| Crystal | Symmetry | System | Theory | Remark | Result |
|---|---|---|---|---|---|
| As1 Ga1 | - | antimony atom occupying a gallium lattice site, in its lowest form at each charge | DD-r2SCAN | - | one third of the trace of the isotropic elastic dipole tensor, Tr(P)/3, in the 0 charge state (positive if the defect expands the lattice) 10.0 eV |
| cubic BAs | F-43m | Be on B's site, in its lowest form at each charge | r²SCAN | not checked against measurements | one third of the trace of the isotropic elastic dipole tensor, Tr(P)/3, in the -1 charge state with the Fermi energy at the valence-band edge (positive if the defect expands the lattice) 4.8 eV |
| cubic TaC | - | ruthenium atom occupying a tantalum lattice site | RPBE | not checked against measurements | isotropic elastic dipole (positive for lattice expansion) -3.0 eV |
| Mg1 O1 | - | rhenium atom occupying a magnesium lattice site, in its lowest form at each charge | r²SCAN | the supercell may bias an open shell's anisotropy; not checked against measurements | one third of the trace of the isotropic elastic dipole tensor, Tr(P)/3, in the +2 charge state with the Fermi energy at the valence-band edge (positive if the defect expands the lattice) 6.6 eV |
| Ge | - | substitutional molybdenum atom, in its lowest form at each charge | r²SCAN | - | one third of the trace of the isotropic elastic dipole tensor, Tr(P)/3, in the 0 charge state (positive if the defect expands the lattice) 2.2 eV |
| Cd1 Te1 | - | sodium atom occupying a cadmium lattice site, in its lowest form at each charge | HSE | not checked against measurements | one third of the trace of the isotropic elastic dipole tensor, Tr(P)/3, in the -1 charge state with the Fermi energy at the valence-band edge (positive if the defect expands the lattice) 1.9 eV |